First-principles data

Formula & Symmetry & Method & ⟨d⟩ from the N site to its 4 NNs [Å] \\
\hline
monoclinic In₃Ga₂AlN₆ & #8 & DFT-PBE & 2.071 \\